compound & system & functional & remark & net Ir deposition per ALD cycle at 100 °C [atoms/nm²] \\
\hline
thermal ALD of Ir on Ir(211) from Ir(acac)3, then O3 & doses: 10 Pa for 2 s then 100 Pa for 10 s, with 5 s purges, acac: acetylacetonate & a mean-field microkinetic model on r²SCAN+rVV10//rev-vdW-DF2 (worse than guessing on published processes) & this model missed its lab check; every site acts as a step edge in the model; the model has no sink for the precursor's carbon, so any that stays limits growth; crowding rests on a rough rule; saturation is unsure, as dense layers rebuild the surface; no growth of Ir, with solid IrO2 favoured; that may be false, as this functional puts deposition too far uphill & 0.00 \\